Simulation summary

Calculations on Co_i in AlN (aluminium nitride) (charge -1) with GGA-PBEsol (remark: from a small supercell, whose images affect the defect strongly) yield a Co self-force constant along the softest principal axis of 16.1 eV/Å², an on-site IFC of Co (intermediate axis) of 18.2 eV/Å² and a largest eigenvalue of the on-site force-constant matrix of Co of 18.3 eV/Å².

Calculations on a Ga atom (in C4H10Ga; bonded to 2 C, and to 2 O of the surface) of the adsorbed product of the step O-H* + GaEt3 → O-GaEt2* + C2H6 on OH-terminated β-Ga2O3(010) with 5.8 terminal and 5.8 bridging hydroxyls per nm² (coverage 0.73 per nm²) with r2SCAN on r2SCAN+rVV10 geometries (remark: the product may have lower forms) yield a Q_Bader of Ga (ground state) of 1.48 e, a Bader charge on Ga in the core-hole state, including the charge of the hole of 1.78 e and a number of electrons gained by the adsorbate on core-hole formation from Bader analysis, which overestimates the charge transfer of 0.26.

Calculations on a Zn atom (neighbours O at 1.96, 1.97, 2.04 and 2.05 Å; nearest metal In at 3.13 Å; 5.34 Å from the defect) at an O vacancy holding one H (charge 0; as H on metal; the missing O was bonded to 2 In and 1 Ga; nearest metals In at 1.7 Å, In at 2.1 Å, Ga at 2.9 Å, Zn at 3.0 Å and Ga at 3.1 Å) in amorphous InGaZnO4 of low density (5.53 g/cm³) with LAK on r2SCAN geometries (remark: not checked against measurements; a learned potential made the glass; it may ionize in a larger cell; the isotropic part lacks core polarization; this form is never the stable one in HSE06) yield an isotropic HFCC of ⁶⁷Zn of 14.6 MHz, a principal ⁶⁷Zn hyperfine coupling constant of smallest magnitude of 13.6 MHz, a ⁶⁷Zn hyperfine principal value (intermediate in magnitude) of 14.0 MHz and a ⁶⁷Zn HFC tensor principal value of greatest magnitude of 16.2 MHz.

With binary-encounter-Bethe (BEB) theory on G0W0 levels//ωB97X-D3(BJ), we obtain for gaseous InF(NH2)2 (name: diamidofluoroindium) (remark: not checked against measurements) a total electron-impact ionization cross section at 10 eV of 0.00243 Å², a total electron-impact ionization cross section at 12 eV of 0.403 Å², a total electron-impact ionization cross section at 15 eV of 1.37 Å², a total electron-impact ionization cross section at 20 eV of 3.43 Å², a total electron-impact ionization cross section at 30 eV of 6.55 Å² and a total electron-impact ionization cross section at 50 eV of 9.71 Å².

With ωB97M-V/SMD//B3LYP-D4, we obtain for the aqueous cleavage of the Si-Si bond of Si(OH)3-SiH2PH2 (a cluster model of phosphorus-doped silicon) by water (3 further explicit waters, in pure water, associative path) (remark: this method missed its lab check) an Eel(reactant complex) − Eel(separated reactants) of -38.7 kJ mol⁻¹, an electronic energy of transition state 1 (silicon–oxygen bond formation) referenced to the infinitely separated reactants of -0.2 kJ mol⁻¹, an Eel(INT1, adduct) − Eel(separated reactants) of -1.7 kJ mol⁻¹, a ΔE(TS2) relative to separated reactants, Si-Si bond cleavage with H transfer of 37.9 kJ mol⁻¹, an INT2 electronic energy relative to infinitely separated reactants (bond broken, new substituent on the central atom) of 15.4 kJ mol⁻¹ and an electronic energy of the third transition state (2 hydrogen transfers) with respect to the isolated reactants of 21.8 kJ mol⁻¹.

Calculations on gaseous NiMe2(tmeda) (name: dimethyl(tetramethylethylenediamine)nickel) with binary-encounter-Bethe (BEB) theory on G0W0 levels//ωB97X-D3(BJ) (remark: not checked against measurements) yield a total electron-impact ionization cross section at 8 eV of 0.520 Å², a total electron-impact ionization cross section at 10 eV of 1.58 Å², a total electron-impact ionization cross section at 12 eV of 2.87 Å², a total electron-impact ionization cross section at 15 eV of 6.27 Å², a total electron-impact ionization cross section at 20 eV of 13.3 Å² and a total electron-impact ionization cross section at 30 eV of 24.1 Å².

With r2SCAN+rVV10, we obtain for the reaction SbCl3(g) → SbCl2* + Cl* (dissociative adsorption; SbCl2 goes to the Ge rest atom and Cl to the Ge adatom) at an adatom and the nearest rest atom (bare Ge and bare Ge) on clean Ge(111)-2×2 with adatoms (1.66 nm² cell) (remark: this method missed its lab check on barriers; no saddle was found; the barrier from the intact adsorbed state is unknown) an activation barrier relative to the start of the reaction pathway of 0.00 eV.

Calculations on aqueous [Co(NO3)(OH)(H2O)4]⁺ (octahedral, singlet, ligand bound by 1 O; ligand, in any protonation state: nitrate) with B3LYP-D4/C-PCM with no outer waters (remark: a closed shell was kept, though an open one is lower) yield an O-H bond distance (most positive H) of 0.975 Å, a ZPVE of 353.1 kJ mol⁻¹ and a coordination number of the Co center of 6.

With r²SCAN, we obtain for an O atom (bonded to 1 In and 2 Ga at 1.87 to 2.07 Å) in amorphous In-Ga-Zn oxide (In:Ga:Zn = 3:2:1) (defect-free, quenched sample 3) (remark: such values missed their lab check; a learned potential made the glass; the sign means little, as η is near 1) a ¹⁷O quadrupolar coupling constant C_Q of -4.78 MHz and an electric field gradient asymmetry parameter of 0.90.

Calculations on an excess B atom in non-crystalline Cu50Ta50 (relaxed from the largest voids, mean over sites) with RPBE on r2SCAN geometries (remark: the same calculation in r2SCAN missed its lab check; a learned potential made the glass; single hops understate the barrier to diffusion) yield a migration barrier of the lowest-energy single hop, relative to its starting site of 0.82 eV.

With rev-vdW-DF2, we obtain for the band of the C-C stretch of CH3 bonded to C (2 modes per cell) at the reacting site after the step O-H* + AlEt3 → O-AlEt2* + C2H6 on hydroxylated m-HfO2(-111) surface (OH coverage: 2.3 nm⁻² terminal, 2.3 nm⁻² bridging) (1.3 nm² cell) (remark: such values missed their lab check in r2SCAN+rVV10; the product may have lower forms) an intensity-weighted band center in the harmonic approximation of 984 cm-1.

With LAK on r2SCAN geometries, we obtain for bulk GaP (F-43m) in which 3.12% of the gallium sites are occupied by indium (impurity density 7.7×10²⁰ cm⁻³) (periodic array of neutral dopants, at the undoped r2SCAN lattice, no spin-orbit coupling) (remark: the same calculation in HSE06 missed its lab check) a calculated change in Eg with doping (host-like valence edge to host-like conduction edge) of 0.006 eV.

With RPBE, we obtain for Cr at the Σ5 (310)[001] symmetric tilt grain boundary in fcc Rh (one solute atom per 0.91 nm²) (remark: only its sign in r2SCAN was checked against measurements) a free-surface minus interface segregation energy per solute atom (Rice-Wang, negative = embrittling), with the most stable site on either fracture surface of -0.13 eV.

Calculations on a Cl atom (in ClF, which has no bond to the surface; bonded to F) of reacted ClF3 (split into ClF (with no bond to the surface), CH3F (with CH3 from the slab, with no bond to the surface) and F (on Si)) on fully CH3-functionalized Si(111), one CH3 per top-layer atom (coverage 0.87 per nm²) with r2SCAN on r2SCAN+rVV10 geometries (remark: other products may be lower) yield a Q_Bader of Cl (ground state) of 0.38 e.

Calculations on the reaction Al(C2H5)3* → Al(C2H5)2* + C2H5* on the Al/Rh termination of RhAl(110) precovered by CH2CHCH2 at 3.0 per nm² (1.01 nm² cell) with harmonic transition-state theory on RPBE//rev-vdW-DF2 (remark: the barrier may be too high, as the path starts above the reactants' lowest state; no saddle was found on the path; may be too fast, as any rise to the separated fragments isn't counted) yield a log10 of the reactive sticking coefficient at 300 °C, neglecting site blocking by the layer of -22.2.

Calculations on a single adatom of Co on a one-layer-thick MoSe2 sheet with transition-state theory on HSE06//r2SCAN+rVV10 with r2SCAN+rVV10's prefactor (remark: the same calculation in r2SCAN+rVV10 missed its lab check on barriers; assumes that the spin changes freely along the path) yield a rate constant k_hop(25 °C) per path, easiest direction of 3.2e+11 s⁻¹ and a rate constant k_hop(100 °C) per path, easiest direction of 8.2e+11 s⁻¹.

Calculations on an ordered monolayer of the thiol C6HF5S (R-SH → RS* + ½ H2, R = pentafluorophenyl) on bare Ta(110) surface (3.26 molecules per nm², 2 per cell) with rev-vdW-DF2 (remark: this kind of calculation missed its lab check; such tilts were far too large; a ring has leant over, and binds through its carbons) yield a mean tilt angle θ of the tails relative to the surface normal of 51.5 degrees.

Calculations on Ru(CH2CHCHCH2)(CO)3* → Ru(CH2CHCHCH)(CO)3* + H* on Ru(0001) precovered with 1.9 CH2CHCHCH2/nm² (1.59 nm² cell) with optB88-vdW//rev-vdW-DF2 (remark: the same calculation in rev-vdW-DF2 missed its lab check on clean surfaces' barriers) yield an apparent activation energy relative to the gas-phase reactant of -3.54 eV and a ΔETS relative to the clean surface (gas-phase reference for both) of 0.12 eV.

Calculations on Mg in fcc Al: grain-boundary diffusion, Σ9 (221)[1-10] symmetric tilt with r²SCAN (remark: this method missed its lab check) yield a [11-4] diffusion activation energy, migration plus any defect formation of 1.05 eV.

With HISS, we obtain for interstitial hydrogen in amorphous SnO2 (remark: a learned potential made the glass; not checked against measurements; some of its traps are shallow in r2SCAN, and may ionise in a larger cell) a standard deviation among sites of the thermodynamic charge transition level (+1/-1) of 0.30 eV and a site-to-site variation (standard deviation) of the +1/-1 level, after any energetically favourable hop at each charge of 0.32 eV.

Calculations on an O atom (in C2H6InO3; bonded to C and O) of the adsorbed product of the step O-InMe2* + O3 → O-InMe(CH2-OOOH)* (earlier: InMe3 binds at O-H and loses Me as CH4) on hydroxylated bixbyite In2O3(111) substrate with 3.4 × 10¹⁴ bridging OH groups/cm² (coverage 0.56 per nm²) with r2SCAN on r2SCAN+rVV10 geometries (remark: the product may have lower forms) yield a Q_Bader of O (ground state) of -0.55 e.

With ωB97X-D3(BJ), we obtain for the complex between the products Ir(CH3CH2O)F5 and HF of the gas-phase IrF6 + CH3CH2OH protolysis (quartet) a d(Ir–F) for the bond broken by the reaction of 3.64 Å, a Mayer bond order (MBO) of the Ir–F bond cleaved during the reaction of 0.03, a d(H–O) for the bond broken by the reaction of 2.80 Å, a Mayer bond order (MBO) of the H–O bond cleaved during the reaction of 0.00, a r_Ir–O (bond formed during the reaction) of 1.85 Å and a MBO(Ir–O) for the bond formed during the reaction of 1.12.

Calculations on the aqueous cleavage of the Al-O bond of [AlF2(H2O)3-OH2]⁺ by water (3 further explicit waters, in pure water, water exchange) with r2SCAN-D4/SMD//B3LYP-D4 (remark: this method missed its lab check; the change with temperature is unreliable; ωB97M-V's barriers on metals are below measured ones) yield a common logarithm of the transition-state theory (TST) rate per bond per second in pure water at 80 °C of 7.0.

With HSE, we obtain for Cl on O's site in amorphous In-Ga-Zn oxide (In:Ga:Zn = 2:1:2) (at an O site originally bonded to Ga at 1.82 Å, In at 2.17 Å, In at 2.27 Å, In at 2.31 Å) (remark: a learned potential made the glass; not checked against measurements; one site in one model) an O-vacancy filling reaction energy vs. ½Cl2 (q_empty = 0, q_filled = +1, EF at CBM, favorable below zero) of -1.47 eV and an O-vacancy filling reaction energy vs. ½Cl2 (q_empty = +2, q_filled = +1, EF at CBM, favorable below zero) of -1.48 eV.